Computed values

## RbNpI₄ (space group P1̄)
r²SCAN+rVV10 results
electron m* (∥ a): 5.9 m_0

## Ag₃Bi₂GeTe₆ (space group C2/m)
r²SCAN+rVV10 results
(ρλ)_max (worst transport axis): 39.3 ×10⁻¹⁶ Ω m²

## NiSeO₂ (space group C2)
r²SCAN+U+rVV10 results
electric field gradient Vzz at Se: -52.0 ×10²¹ V/m²
Se quadrupolar asymmetry parameter ηQ: 0.59

## Y3BSe6 (space group Cmc21)
r²SCAN+rVV10 results
a-axis hole effective mass: 0.61 m_0
hole effective mass along the c axis: 1.1 m_0
hole mass along the b-axis: 1.2 m_0

## KTl(CN)₄ (space group I4₁/a)
r²SCAN with spin–orbit coupling results
spin-splitting energy ΔE (VB): 0.00 meV
linear-in-k valence-band spin-splitting parameter: 0.00 eV Å
conduction-band spin splitting: 0.00 meV
spin-splitting coefficient αCB: 0.00 eV Å

## Sr₄SbAsI₂ (space group P2/m)
r²SCAN+rVV10 shifted to the HSE06 gap results
theoretical absorption onset relative to the band gap: 0.33 eV
photon energy at which the direct absorption coefficient reaches 10 μm⁻¹: 2.47 eV
α_dir(589 nm): 1.9 per μm
ideal solar cell efficiency η (thickness L = 0.5 μm, direct absorption): 21.8 %

## Hf₂MnRh (space group P4/mmm)
r2SCAN results
plasma energy: 4.37 eV
rms electron group velocity at EF: 6.22 ×10⁵ m/s
resistivity–mean free path product (ρλ): 16.7 ×10⁻¹⁶ Ω m²
plasma frequency along the direction where it is lowest: 3.75 eV
maximum plasma energy ħω_p: 5.39 eV
ρ0λ along the best axis: 11.2 ×10⁻¹⁶ Ω m²

## ScAgInSn (space group Pmmm)
r2SCAN results
bandwidth of hyperbolic dispersion: 0.00 eV
avg. Im ε_inter for λ from 800 to 2500 nm: 31

## TlLa₅Se₈ (space group I4̄)
r²SCAN+rVV10 results
⟨V_Bader⟩(Tl): 26.3 Å³
⟨V_Bader⟩(La): 21.6 Å³
⟨V_Bader⟩(Se): 30.7 Å³

## TiTaMo₆ (space group P4/mmm)
r2SCAN results
N(EF): 0.56 per eV per atom

## La₅Sn₂Si (space group Pbam)
r2SCAN results
remark: metallic, and in good metals electrons carry most of the heat
Pugh ratio (K/G): 1.97
P-wave velocity VP: 3.68 km s⁻¹
sound velocity vT (shear mode): 2.02 km s⁻¹
vm: 2.26 km s⁻¹
θD: 209 K
minimum lattice thermal conductivity κ_min: 0.41 W/m-K

## ZnCr₂PaO₈ (space group F222)
r²SCAN+U results
opposite-spin valence band edge below the VBM: 1.85 eV
opposite-spin conduction band edge above the CBM: 0.80 eV